First-principles data

hexagonal RbHTe (P6_3mc)
functional: hybrid DFT (HSE06)
theoretical direct gap Eg^dir: 3.31 eV

monoclinic Na3CuGeS4 (C2)
functional: rev-vdW-DF2
theoretical direct gap Eg^dir: 2.14 eV